DFT results

We ran r²SCAN+rVV10 on the reaction OH(surface) + 1/2 Br2(g) → Br(surface) + 1/2 O2(g) + 1/2 H2(g) on hydroxylated, reconstructed tetragonal SrTiO3(001) with a SrO termination, twofold Sr-bridging OH and lattice OH, following replacement of 3.3 OH per nm² by Br (1.21 nm² supercell) (remark: not checked against measurements) and found that its mean reaction energy (from zero up to this coverage) is 0.89 eV.